DFT results

compound & symmetry & case & functional & average DOS within approximately ±0.4 eV of the Fermi level [states/eV per atom] & spin polarization near E$_{F}$ [%] & maximum site-projected spin moment [Bohr magnetons] \\
\hline
Ga$_{2}$MnO$_{8}$Sb & No. 65 & pressure: 20 GPa & v2-sregTM & 0.187 & 76.12 & 2.192 \\